DFT results

According to GGA-PBEsol, a neutral antimony vacancy (V_{Sb}) in Al3PAsSb (Cm) (simulation box of 36 atoms) has a mean radial shift ⟨Δr⟩ of the defect's first neighbours (negative if inward) of -0.217 Å and a maximum host-atom displacement of 0.616 Å. According to GGA-PBEsol, a neutral Ge-on-Sn antisite (site 2 of 3) in SnSiGe2 (P3m1) (36-atom cell) has a mean radial shift ⟨Δr⟩ of the defect's first neighbours (negative if inward) of -0.138 Å and a maximum host-atom displacement of 0.155 Å. At the r²SCAN level, a neutral selenium vacancy (V_{Se}) in ordered CdS0.75Se0.25 (Pmm2) (simulation box of 32 atoms) shows a mean radial shift ⟨Δr⟩ of the defect's first neighbours (negative if inward) of -0.240 Å and a maximum host-atom displacement of 0.727 Å. According to r²SCAN, a neutral cadmium vacancy (V_{Cd}) (site 1 of 3) in Cd3HgS3Se (P3m1) (simulation box of 32 atoms) has a mean radial shift ⟨Δr⟩ of the defect's first neighbours (negative if inward) of -0.045 Å and a maximum host-atom displacement of 0.221 Å. According to GGA-PBE, neutral antisite magnesium on the zinc sublattice (Mg_{Zn}) in MgCd2ZnSe4 (I-4) (simulation box of 32 atoms) has a mean radial shift ⟨Δr⟩ of the defect's first neighbours (negative if inward) of 0.079 Å and a maximum host-atom displacement of 0.081 Å. At the GGA-PBEsol level, a neutral zirconium vacancy (V_{Zr}) in ordered Hf0.5Zr0.5 (R-3m) (simulation box of 32 atoms) shows a mean radial shift ⟨Δr⟩ of the defect's first neighbours (negative if inward) of -0.013 Å and a maximum host-atom displacement of 0.040 Å. According to GGA-PBE, a neutral aluminum vacancy (V_{Al}) (site 1 of 3) in ordered In0.5Al1.5O3 (R3) (simulation box of 40 atoms) has a mean radial shift ⟨Δr⟩ of the defect's first neighbours (negative if inward) of 0.194 Å and a maximum host-atom displacement of 0.221 Å. At the GGA-PBEsol level, neutral antisite antimony on the indium sublattice (Sb_{In}) (next to 2 P and 2 Sb) in ordered InP0.25Sb0.75 (P-4m2) (simulation box of 32 atoms) shows a mean radial shift ⟨Δr⟩ of the defect's first neighbours (negative if inward) of 0.098 Å and a maximum host-atom displacement of 0.151 Å. According to GGA-PBEsol, a neutral Si vacancy (next to 1 Mo, 5 Si and 4 W) in WMoSi4 (P4/mmm) (24-atom cell) has a mean radial shift ⟨Δr⟩ of the defect's first neighbours (negative if inward) of -0.026 Å and a maximum host-atom displacement of 0.123 Å. At the GGA-PBEsol level, neutral antisite scandium on the copper sublattice (Sc_{Cu}) in ScZrCu2 (P4/mmm) (simulation box of 32 atoms) shows a mean radial shift ⟨Δr⟩ of the defect's first neighbours (negative if inward) of 0.016 Å and a maximum host-atom displacement of 0.146 Å. According to r²SCAN, a neutral copper vacancy (V_{Cu}) in Cu2TlTe2 (I4/mmm) (simulation box of 25 atoms) has a mean radial shift ⟨Δr⟩ of the defect's first neighbours (negative if inward) of -0.030 Å and a maximum host-atom displacement of 0.113 Å. At the GGA-PBE level, neutral antisite silicon on the germanium sublattice (Si_{Ge}) in ordered Sn0.5Ge0.25Si0.25 (R3m) (simulation box of 28 atoms) shows a mean radial shift ⟨Δr⟩ of the defect's first neighbours (negative if inward) of -0.060 Å and a maximum host-atom displacement of 0.064 Å.